First-principles data

amorphous In-Zn oxide (In:Zn = 1:5), Zn atom (neighbours O at 1.96, 1.96, 2.02 and 2.04 Å; nearest metal Zn at 3.10 Å; 2.66 Å from the defect) at interstitial H (charge +1; as a hydroxyl; nearest metals Zn at 2.4 Å, Zn at 2.4 Å, Zn at 2.5 Å, Zn at 2.6 Å and Zn at 2.7 Å) by LAK ΔSCF on r²SCAN geometries (remark: not checked against measurements; a learned potential made the glass; includes a lasting rearrangement of the glass; without the cell's charged background, about 0.2 eV higher per unit of positive charge) → core-electron binding energy shift ΔCEBE of Zn 2p from the Zn mean in the defect-free film -0.37 eV
amorphous ternary oxide containing indium and zinc in a mole ratio of 1 to 2, Zn atom (neighbours O at 1.91, 1.99 and 2.11 Å; H at 1.63 Å; nearest metal Zn at 2.67 Å; 1.63 Å from the defect) at an O vacancy holding one H (charge +1; as H on metal; the missing O was bonded to 1 In and 3 Zn; nearest metals Zn at 1.9 Å, Zn at 1.9 Å, In at 2.4 Å, Zn at 2.8 Å and In at 3.0 Å) by LAK ΔSCF on r²SCAN geometries (remark: not checked against measurements; a learned potential made the glass; includes a lasting rearrangement of the glass; without the cell's charged background, about 0.2 eV higher per unit of positive charge) → core-electron binding energy shift ΔCEBE of Zn 2p from the Zn mean in the defect-free film 0.42 eV
amorphous In-Ga-Zn oxide (In:Ga:Zn = 5:1:6), Zn atom (neighbours O at 1.88, 1.90 and 2.13 Å; H at 1.63 Å; nearest metal Zn at 2.78 Å; 1.63 Å from the defect) at an O vacancy holding one H (charge -1; as H on metal; the missing O was bonded to 1 In and 2 Zn; nearest metals Zn at 1.9 Å, Zn at 2.0 Å, In at 2.4 Å, In at 2.7 Å and Zn at 2.8 Å) by r²SCAN ΔSCF (remark: not checked against measurements; a learned potential made the glass; metals trap two of the electrons, and in HSE06 such forms are almost never as stable as charge +1; without the cell's charged background, about 0.2 eV higher per unit of positive charge) → core-electron binding energy shift ΔCEBE of Zn 2p from the Zn mean in the defect-free film 0.36 eV
amorphous ternary oxide containing gallium and zinc in a mole ratio of 1 to 2, Zn atom (with a share of the trapped electrons; neighbours O at 1.88 and 1.99 Å; nearest metal Zn at 2.40 Å; 1.77 Å from the defect) at an O vacancy holding one H (charge -1; as H on metal; the missing O was bonded to 1 Ga and 3 Zn; nearest metals Zn at 1.8 Å, Zn at 1.9 Å, Zn at 1.9 Å, Ga at 2.3 Å and Zn at 3.2 Å) by r²SCAN ΔSCF (remark: not checked against measurements; a learned potential made the glass; metals trap two of the electrons, and in HSE06 such forms are almost never as stable as charge +1; without the cell's charged background, about 0.2 eV higher per unit of positive charge) → core-electron binding energy shift ΔCEBE of Zn 2p from the Zn mean in the defect-free film -0.06 eV
amorphous ternary oxide containing gallium and zinc in a mole ratio of 1 to 5, Zn atom (with a share of the trapped electrons; neighbours O at 1.92 and 2.07 Å; nearest metal Zn at 2.42 Å; 2.49 Å from the defect) at interstitial H (charge -1; as a hydroxyl; nearest metals Zn at 2.5 Å, Zn at 2.5 Å, Zn at 2.6 Å, Zn at 2.6 Å and Zn at 2.9 Å) by r²SCAN ΔSCF (remark: not checked against measurements; a learned potential made the glass; it may ionize in a larger cell; metals trap two of the electrons, and in HSE06 such forms are almost never as stable as charge +1; includes a lasting rearrangement of the glass; without the cell's charged background, about 0.2 eV higher per unit of positive charge) → core-electron binding energy shift ΔCEBE of Zn 2p from the Zn mean in the defect-free film 0.11 eV
amorphous In-Zn oxide (In:Zn = 1:3), Zn atom (neighbours O at 1.90, 2.01 and 2.05 Å; H at 1.62 Å; nearest metal Zn at 2.97 Å; 1.62 Å from the defect) at an O vacancy holding one H (charge -1; as H on metal; the missing O was bonded to 2 In and 1 Zn; nearest metals Zn at 1.9 Å, In at 2.1 Å, In at 2.2 Å, Zn at 2.6 Å and Zn at 2.9 Å) by HSE06 ΔSCF on r²SCAN geometries (remark: not checked against measurements; a learned potential made the glass; it may ionize in a larger cell; metals trap two of the electrons, and in HSE06 such forms are almost never as stable as charge +1; without the cell's charged background, about 0.2 eV higher per unit of positive charge) → core-electron binding energy shift ΔCEBE of Zn 2p from the Zn mean in the defect-free film -0.09 eV
amorphous InGaZnO4 of low density (4.75 g/cm³), Zn atom (neighbours O at 2.00, 2.00, 2.04 and 2.18 Å; H at 1.88 Å; nearest metal In at 3.14 Å; 1.88 Å from the defect) at two interstitial H from a split H2 (charge 0; as one H on metal and a hydroxyl; the metals nearest to either H are Zn at 1.9 Å, In at 1.9 Å, Ga at 2.4 Å, In at 2.5 Å and Zn at 3.2 Å) by HSE06 ΔSCF on r²SCAN geometries (remark: not checked against measurements; a learned potential made the glass) → core-electron binding energy shift ΔCEBE of Zn 2p from the Zn mean in the defect-free film 0.53 eV
amorphous ternary oxide containing gallium and zinc in a mole ratio of 1 to 1, Zn atom (with a share of the trapped electrons; neighbours O at 1.88, 2.09 and 2.23 Å; nearest metal Ga at 2.34 Å; 1.87 Å from the defect) at an O vacancy (charge 0; the missing O was bonded to 2 Ga and 1 Zn; nearest metals Ga at 1.4 Å, Zn at 1.9 Å, Ga at 2.0 Å, Ga at 3.3 Å and Ga at 3.4 Å) by HSE06 ΔSCF on r²SCAN geometries (remark: not checked against measurements; a learned potential made the glass) → core-electron binding energy shift ΔCEBE of Zn 2p from the Zn mean in the defect-free film -0.50 eV